Calculated properties

bare Ir(111) surface, ordered monolayer of the alkyne C8H6 (R-C≡CH → RCC* + ½ H2, R = phenyl), 3.93 molecules per nm², 2 per cell / r2SCAN+rVV10 on rev-vdW-DF2 geometries (remark: this kind of calculation missed its lab check; such changes were mostly too negative) / change in work function on coating -2.37 eV
bare Rh(111) surface, ordered monolayer of the amine C4H11N (R-NH2 → RNH2*, R = butyl), 5.36 molecules per nm², 1 per cell / BEEF-vdW on rev-vdW-DF2 geometries (remark: this kind of calculation missed its lab check; such changes were mostly too negative) / change in work function on coating -3.28 eV
bare α-Al2O3(1-102), ordered monolayer of the alcohol C4H10O (R-OH → RO* + H*, R = butyl, H* on a surface anion), 2.74 molecules per nm², 2 per cell / rev-vdW-DF2 (remark: this kind of calculation missed its lab check; such changes were mostly too negative; protons moved, so the layer isn't quite the equation's product) / change in work function on coating (the step in the vacuum level, with no band bending) -1.32 eV
bare Al(111) surface, ordered monolayer of the carboxylic acid C12H24O2 (R-COOH → RCOO* + ½ H2, R = undecyl), 3.63 molecules per nm², 1 per cell / r2SCAN+rVV10 on rev-vdW-DF2 geometries (remark: this kind of calculation missed its lab check; such changes were mostly too negative; a thicker slab binds a little more weakly) / change in work function on coating -1.50 eV
bare (101) surface of anatase TiO2, ordered monolayer of the phosphonic acid C7H9O3P (R-PO(OH)2 → RPO3H* + H*, R = benzyl, H* on a surface anion), 5.17 molecules per nm², 2 per cell / optB88-vdW on rev-vdW-DF2 geometries (remark: this kind of calculation missed its lab check; such changes were mostly too negative; protons moved, so the layer isn't quite the equation's product) / change in work function on coating (the step in the vacuum level, with no band bending) -1.24 eV
bare rutile GeO2(110), ordered monolayer of the thiol C18H38S (R-SH → RS* + H*, R = octadecyl, H* on a surface anion), 2.8 molecules per nm², 1 per cell / r2SCAN+rVV10 on rev-vdW-DF2 geometries (remark: this kind of calculation missed its lab check; sensitive to the slab's thickness; such changes were mostly too negative) / change in work function on coating (the step in the vacuum level, with no band bending) -1.76 eV
clean GaN(10-10), ordered monolayer of the thiol C6HF5S (R-SH → RS* + H*, R = pentafluorophenyl, H* on a surface anion), 2.43 molecules per nm², 2 per cell / r2SCAN+rVV10 on rev-vdW-DF2 geometries (remark: this kind of calculation missed its lab check; such changes were mostly too negative) / change in work function on coating (the step in the vacuum level, with no band bending) 0.45 eV
bare Ni(111) surface, ordered monolayer of the thiol C12H23F3S (R-SH → RS* + ½ H2, R = 12,12,12-trifluorododecyl), 4.81 molecules per nm², 1 per cell / optB88-vdW on rev-vdW-DF2 geometries (remark: this kind of calculation missed its lab check; such changes were mostly too negative; noisy by about 0.05 eV) / change in work function on coating -0.16 eV
(-111) face of bare monoclinic ZrO2, ordered monolayer of the carboxylic acid C13H10O2 (R-COOH → RCOO* + H*, R = biphenyl-4-yl, H* on a surface anion), 4.51 molecules per nm², 2 per cell / r2SCAN+rVV10 on rev-vdW-DF2 geometries (remark: this kind of calculation missed its lab check; such changes were mostly too negative) / change in work function on coating (the step in the vacuum level, with no band bending) -1.97 eV
bare tetragonal SrTiO3(001), TiO2-ended, ordered monolayer of the carboxylic acid C11H5F17O2 (R-COOH → RCOO* + H*, R = 1H,1H,2H,2H-perfluorodecyl, H* on a surface anion), 3.3 molecules per nm², 1 per cell / BEEF-vdW on rev-vdW-DF2 geometries (remark: this kind of calculation missed its lab check; such changes were mostly too negative) / change in work function on coating (the step in the vacuum level, with no band bending) 0.95 eV
clean AlN(10-10), ordered monolayer of the carboxylic acid C13H26O2 (R-COOH → RCOO* + H*, R = dodecyl, H* on a surface anion), 3.24 molecules per nm², 1 per cell / BEEF-vdW on rev-vdW-DF2 geometries (remark: this kind of calculation missed its lab check; such changes were mostly too negative) / change in work function on coating (the step in the vacuum level, with no band bending) -1.41 eV